Simulation summary

TaCo2Ni, (100)-cut slab, t ≈ 9 Å, outermost Co atoms replaced with Cu
functional: HISS
density of states within about 0.2 eV of the Fermi level: 0.369 states/eV per atom
spin polarisation near the Fermi level: -8.28 %
largest spin moment on one atom: 1.849 μB

Y5CuGa4(101) [P4/mmm], d_slab = 13.7 Å
functional: LDA
density of states within about 0.2 eV of the Fermi level: 0.749 states/eV per atom

MgHfPtZn [F-43m], (110) surface, 4.5 Å film
functional: r²SCAN+D3(BJ)+SOC
density of states within about 0.2 eV of the Fermi level: 0.660 states/eV per atom

MoCo5 [P-62m], (10-10) surface, 3.8 Å film
functional: LDA
density of states within about 0.2 eV of the Fermi level: 2.063 states/eV per atom
spin polarisation near the Fermi level: -46.41 %
largest spin moment on one atom: 1.427 μB